Ba3Au3In6SiGe2 in Fmm2 by WC (remark: doubtful: it includes the strain energy of another functional's geometry) → alloy formation enthalpy from the I4mm parent compounds BaAuIn2Ge and BaAuIn2Si 0.032 meV per atom